First-principles data

[r²SCAN] 4H-CSi, substitutional Pd on the C site, 4H polytype, hexagonal (h) C site, charge +2: Pd self-force constant along the softest principal axis = 17.8 eV/Å², intermediate principal value of the onsite force-constant tensor Φ_ii of the palladium atom = 17.8 eV/Å², Pd self-force constant along the stiffest principal axis = 18.4 eV/Å²